DFT results

a-InGaZnO4 (low density, 4.75 g/cc), H atom (of a hydroxyl; nearest O at 0.970 and 2.62 Å; its O has In at 2.18 Å (which has 5 O), In at 2.20 Å (6 O)) at interstitial H (charge +1; as a hydroxyl; nearest metals In at 2.6 Å, In at 2.6 Å, Ga at 2.8 Å, Zn at 3.4 Å and In at 3.5 Å) | LAK on r²SCAN geometries (remark: such values missed their lab check, which had only other elements; a learned potential made the glass) | ²H quadrupole coupling constant C_Q: 0.293 MHz | electric field gradient asymmetry parameter: 0.03
Si–Si scission by HF2⁻(aq) at SiH2-Si in a Si(100) cluster model (edge site, H-terminated Si10 cage), with 3 extra explicit water molecules and 1 M etchant, via an associative route | ωB97M-V/SMD//B3LYP-D4 (remark: this method missed its lab check; no saddle was found, so a constrained structure stands in for it) | electronic energy of TS2 (Si–Si bond cleavage) relative to separated reactants: 38.6 kJ mol⁻¹
gas-phase reaction Hf(MeCp)(NMe2)3 → Hf(MeCp)H(NMe2)2 + MeN=CH2 | ωB97M-V//PBE0-D3(BJ) (remark: not checked against measurements) | one-step enthalpy of the transition state relative to the reactants at 298 K: 187.4 kJ mol⁻¹ | single-step barrier height in Gibbs free energy at 298 K and 1 bar: 195 kJ mol⁻¹ | single-step barrier height in Gibbs free energy at 500 K and 1 bar: 198 kJ mol⁻¹ | single-step barrier height in Gibbs free energy at 700 K and 1 bar: 202 kJ mol⁻¹
otherwise hydrogen-terminated Ge(001) 2x1 surface, reaction SiH2* → Si* + H2(g) (elimination from an adsorbed fragment; the group's H leaves with one of its own H atoms) bridging the two atoms of one dimer (Ge and Ge), A = 2.56 nm² per surface cell | RPBE//r²SCAN+rVV10 (remark: not checked against measurements; a higher saddle may lie on the way; the saddle covers only part of the step) | energy barrier: 1.67 eV | E_b,rev referenced to the adsorbed products: 0.55 eV
gas-phase reaction Sr(acnac)2 → Sr(acnac) + acnac, acnac: 4-methylamino-3-penten-2-onato | a collision-limit estimate on ωB97M-V//PBE0-D3(BJ) (remark: not checked against measurements) | log10 of an upper bound on the high-pressure rate constant in s⁻¹ at 200 °C: -28.8 | log10 of an upper bound on the high-pressure rate constant in s⁻¹ at 300 °C: -20.2 | log10 of an upper bound on the high-pressure rate constant in s⁻¹ at 400 °C: -14.2
van der Waals stack of two identically oriented H-MoTe2 monolayers arranged as AbA BcB, layers pressed together at 8 GPa, registry given from bottom to top, anions as capital letters | optB86b-vdW (remark: not checked against measurements) | change in electrostatic potential from the bottom vacuum to the top vacuum: -127.9 mV | interlayer shear phonon frequency with the layers treated as rigid: 31.8 cm-1 | ω_LBM (rigid layers): 51.5 cm-1 | valence-band splitting Δ_v(K) between the two highest bands: 172 meV | ΔV (electrostatic potential averaged over atomic sites, top layer − bottom layer): -120.8 mV
CaTiO3 crystallized in a perovskite lattice, film with -2% biaxial strain in the (001) plane, Pm symmetry, pseudocubic frame with a ≤ b | DFT (LDA) (remark: not checked against measurements; the cell is polar, so this may be a frozen ferroelectric's response) | ionic polarization P_ion (nominal charges): 9.4 μC cm⁻²
Rh self-diffusion along the Σ3 (111)[1-10] symmetric tilt grain boundary in fcc Rh | RPBE (remark: the same calculation in r2SCAN missed its lab check) | vacancy formation energy of Rh: 1.53 eV | E_f(Rh_i): 5.90 eV
gaseous Zn(CH2Ph)Cl⁻, doublet, anion of: (benzyl)chlorozinc | ωB97X-D3(BJ) | Hirshfeld atomic charge of Zn: 0.03 e | Hirshfeld charge on the benzyl ligand: -0.52 e | Hirshfeld atomic charge of Cl: -0.51 e | Hirshfeld spin population on the Zn atom: 0.76 | Hirshfeld spin population on the benzyl ligand: 0.17 | Hirshfeld spin population on the Cl atom: 0.07
hydrolysis of the Si-Si bond in Si(SiH3)2(OH)-SiH3 (a cluster model of silicon) in aqueous solution, no further explicit waters, etchant at 1 mol/L, direct path with no adduct | PBE0-D3(BJ)/SMD//B3LYP-D4 (remark: this method missed its lab check) | Gibbs energy of the transition state relative to the separated reactants (Si-O forms, Si-Si breaks and H transfer, 25 °C): 149.6 kJ/mol | ΔG of the product complex vs. separated reactants (25 °C): -50.3 kJ mol⁻¹
tetragonal P42/nmc phase of Hf0.5Zr0.5O2 with Al (12.5% of cation sites) and Ge (6.25% of cation sites), charge-balanced by vacancies on 3.12% of the O sublattice, cell and ions relaxed to zero stress, single Hf13Zr13Al4Ge2O62 SQS cell | r²SCAN+rVV10 (remark: the tetragonal cell is distorted, and is tetragonal only on average) | effective CN of Ge: 4.2 | mean bond length of germanium atoms: 1.806 Å | effective CN of O: 2.9 | mean bond length of oxygen atoms: 2.051 Å
gas-phase reaction Ti(NMe2)3(SH) → Ti(NMe2)3 + SH | PBE0-D3(BJ) (remark: not checked against measurements) | bond dissociation enthalpy, ΔH_298: 352.4 kJ mol⁻¹ | ΔrS(298 K, 1 bar): 147 J/(mol K)
AlSb [F-43m], N on Sb's site | DD-RSH-CAM (remark: a charge may not be stable) | lowest value of q among the stable charge states: -2 e
lanthanum-doped Hf0.5Zr0.5O2 in the polar Pca2_1 phase, La on 6.25% of cation sites with compensating V_O on 1.56% of O sites, (111) thin film, in-plane biaxial strain +2%, one Hf15Zr15La2O63 quasirandom supercell, homogeneous ferroelectric switching with the path passing through the tetragonal polymorph | DFT (r2SCAN) (remark: the same calculation in r2SCAN+rVV10 missed its lab check; the tetragonal structure is distorted; real films switch at far lower fields) | ideal coercive field from the steepest point of the switching energy profile, forward: 20.5 MV/cm | ideal coercive field from the steepest point of the switching energy profile, backward: 4.8 MV/cm
magnesium-doped Hf0.5Zr0.5O2 in the polar Pca2_1 phase, Mg on 3.12% of cation sites with compensating V_O on 1.56% of O sites, film orientation (111), biaxial strain +1%, one Zr16Hf15MgO63 SQS, switching path: uniform, via Pbcm, oxygen through the cation planes | DFT (PBEsol) (remark: not checked against measurements) | polarization switching barrier: 151.0 meV per formula unit | energy of the polarization-reversed state with respect to the starting state, for a fixed dopant arrangement: -0.4 meV per formula unit | switched charge density along c divided by two (P_s): 67.4 μC cm⁻²
gas-phase dissociative electron attachment e⁻ + ZnEt(NHtBu) → ZnEt + NHtBu⁻ | r²SCAN-D4//ωB97X-D3(BJ) (remark: not checked against measurements) | thermochemical reaction threshold ΔE(0 K): 2.48 eV
isolated slab with 6 metal-atom layers built from bulk P42/nmc Hf0.5Zr0.5O2 in the (001) orientation, indexed on a 3.6 × 3.6 × 5.2 Å cell, Hf and Zr in alternate planes, at +3% biaxial strain, bare, held to its symmetry | PBEsol on r²SCAN+rVV10 geometries (remark: not checked against measurements) | energy of the equally strained parent crystal relative to the unstrained bulk monoclinic (P21/c) phase: 219.0 meV per cation
LiTaO3 [R3c], LiNbO3-type structure, in shear on (01-12) along [01-1-1], other stresses relaxed | DFT (r2SCAN) | relative volume change at 1.4% shear strain: 0.2 % | relative volume change at 3.5% shear strain: 0.3 % | relative volume change at 7% shear strain: 0.7 % | relative volume change at 10.5% shear strain: 1.2 % | relative volume change at 12.2% shear strain: 1.4 % | relative volume change at 14% shear strain: 1.6 %
a 2-atom W cluster on Ru(0001), with a full layer of H in fcc hollows, lowest form found, including any reaction with the surface | DFT (PBEsol) (remark: the same calculation in r2SCAN+rVV10 missed its lab check; it reacts with the surface, and a lower structure may well be missing) | energy released per atom when isolated adatoms aggregate into the cluster (positive if exothermic): 0.95 eV | E_f/atom, referenced to the bulk metal: 2.33 eV | E_bind per atom, free-atom reference (positive = stable): 6.81 eV
free pair of neutral phosphorus and titanium atoms, lowest-lying state found, measured from the free-atom dissociation limit | scalar-relativistic PBE0 (remark: not checked against measurements) | pair interaction energy at an interatomic distance of 0.45 Å: 981.1 eV | pair interaction energy at an interatomic distance of 0.5 Å: 733.6 eV | pair interaction energy at an interatomic distance of 0.6 Å: 440.9 eV | pair interaction energy at an interatomic distance of 0.7 Å: 284.0 eV | pair interaction energy at an interatomic distance of 0.8 Å: 183.6 eV | pair interaction energy at an interatomic distance of 0.9 Å: 113.5 eV
non-crystalline Si3N4, reaction Si-N + NH3 → Si-NH2 + H-N of one molecule with one Si-N bond, at the bond with the lowest TS energy found | r²SCAN on r²SCAN+rVV10 geometries (remark: barely checked against measurements; a learned potential made the glass; probably about 0.2 eV too low, to judge by coupled cluster on molecules; the attacked bond doesn't fully break) | ΔE‡ relative to the molecule's lowest minimum beside the bond: 1.32 eV
gas-phase reaction [BMe2(OAc)]2 → 2 BMe2(OAc) | ωB97M-V//PBE0-D3(BJ) (remark: not checked against measurements) | Δ_dissH(298 K): 59.7 kJ mol⁻¹ | reaction free energy at 298 K and 1 bar: 0.0 kJ mol⁻¹ | reaction free energy at 500 K and 1 bar: -43 kJ mol⁻¹ | reaction free energy at 700 K and 1 bar: -84 kJ mol⁻¹
gaseous FNO2, name: nitryl fluoride | r²SCAN-D4//ωB97X-D3(BJ) (remark: not checked against measurements) | VIE: 13.09 eV | IP_ad (cation is a complex of weakly interacting fragments): 12.02 eV | adiabatic EA (large bond elongation in the anion): 1.86 eV | vertical photodetachment energy of the anion (markedly stretched structure): 3.48 eV
amorphous In2O3 (a-In2O3), In atom (bonded to 5 O at 2.09 to 2.19 Å), pristine, quenched model 3 | r²SCAN with semicore states (remark: such values missed their lab check, which had only other elements; a learned potential made the glass) | ¹¹⁵In nuclear quadrupole coupling constant (C_Q): 152 MHz
α-cristobalite SiO2(101) with 4.9 single silanols per nm², reaction O-MoOCl3* + H2O → O-MoCl3(OH)2* (addition across a double bond; following O-H* + MoOCl4 → O-MoOCl3* + HCl; the grafted Mo is bonded to one O of the surface), 1.63 nm² cell | transition-state theory on HSE06-D3(BJ)//r²SCAN+rVV10 (remark: not checked against measurements; a higher saddle may lie on the way) | log rate (base 10, s⁻¹ per free site) with the gas at 1 Torr as the initial state, at 100 °C: -12.0 | log rate (base 10, s⁻¹ per free site) with the gas at 1 Torr as the initial state, at 200 °C: -9.2 | log rate (base 10, s⁻¹ per free site) with the gas at 1 Torr as the initial state, at 300 °C: -7.3 | log rate (base 10, s⁻¹ per free site) with the gas at 1 Torr as the initial state, at 400 °C: -6.0 | common logarithm of the rate constant in s⁻¹ for the adsorbed reactant to cross the barrier at 100 °C: -11.4 | common logarithm of the rate constant in s⁻¹ for the adsorbed reactant to cross the barrier at 200 °C: -6.3
SrPdSi [P2_13, No. 198], r2SCAN-relaxed structure | r²SCAN + Boltzmann transport with a constant mean free path (remark: this method missed its lab check) | weak-field ordinary Hall coefficient at 295 K: 11.5 ×10⁻¹⁰ m³/C
protolytic elimination of HI from NbI5 + HCl to form NbClI4 in the gas phase | ωB97M-V//ωB97X-D3(BJ) (remark: this method missed its lab check on transition metals' reaction enthalpies) | enthalpy of reaction at 298 K: -14.1 kJ mol⁻¹ | Gibbs free energy of reaction at 100 °C and 1 bar: -17.8 kJ mol⁻¹ | Gibbs free energy of reaction at 200 °C and 1 bar: -19.2 kJ mol⁻¹ | Gibbs free energy of reaction at 300 °C and 1 bar: -20.7 kJ mol⁻¹ | Gibbs free energy of reaction at 400 °C and 1 bar: -22.2 kJ mol⁻¹
clean Pt(111), ordered monolayer of the thiol C18H38S (R-SH → RS* + ½ H2, R = octadecyl) | rev-vdW-DF2 (remark: this kind of calculation missed its lab check) | optimal packing density among 3.75, 4.28 and 5 (lowest energy per molecule): 3.75 molecules/nm²
•N≡Ga3 center near the interface of Al2O3 on GaN(0001), 1.1 Å into the GaN from interface 2, the N face, (000-1), of GaN against Al2O3, total charge 0, reaction: N-H + H′2 → N-H′ + HH′ | hybrid DFT (HSE06) (remark: one path at one site in one model; not checked against measurements) | energy of the initial state with respect to a lone neutral passivated site and a free H2 molecule: 1.42 eV | ΔE_TS relative to a lone neutral passivated DB and H2 gas: 3.31 eV | relative energy of the final state (zero = neutral passivated site alone + H2 gas): 1.42 eV
CH3CC adsorbed on Ru/Si-terminated CsCl-type RuSi(110) | optB88-vdW//rev-vdW-DF2 (remark: the same calculation in rev-vdW-DF2 missed its lab check) | formation energy w.r.t. CH4(g) + H2(g): 3.59 eV
amorphous Si2N2O (1.7 NH2/nm², 3.4 OH/nm², 3.4 NH/nm²), reaction O-H* + Si2H6 → O-SiH2(SiH3)* + H2, in-plane cell area 1.18 nm², pressure of the gas 10 Pa | transition-state theory on optB88-vdW//r²SCAN+rVV10 (remark: r2SCAN+rVV10 missed its lab check on sticking probabilities; its edge-sharing tetrahedra may be unusually reactive; one patch of a glass that a learned potential made; the slab has a lower form) | Arrhenius activation energy of the reaction from the adsorbed state at 250 °C: 1.33 eV | decadic logarithm of the rate coefficient in s⁻¹ for reaction out of the adsorbed state at 250 °C: -0.8 | log10(k_rev/s⁻¹) at 250 °C: -6.2 | log10 γ (γ = reaction probability per collision) at 250 °C: -12.0
Σ81 (778)[1-10] symmetric tilt grain boundary in bcc Mo | PBEsol + Landauer transport (remark: the same calculation in r2SCAN missed its lab check) | area-specific resistance: 0.688 fΩ m² | ⟨R⟩, average electron reflection probability: 46.3 % | areal Landauer conductance: 0.6723 ×10¹⁵ S/m²